{"formula": "Ba2 Ge1 Hg4 O14 Si3", "sg": "Pm, no. 6", "xc": "DFT-LDA", "electron band mass [m_0]": 0.39}